Simulation summary

HSE predicts that an oxygen vacancy close to the interface between amorphous Al$_{2}$O$_{3}$ and (-201) β-Ga$_{2}$O$_{3}$ (1.1 Å into the β-Ga2O3 from interface 1) (remark: one site in one model; shallow levels aren't counted) has a stable charge with the Fermi level at the VBM of β-Ga2O3 of 2 e and a stable charge with the Fermi level at the CBM of β-Ga2O3 of 0.00 e.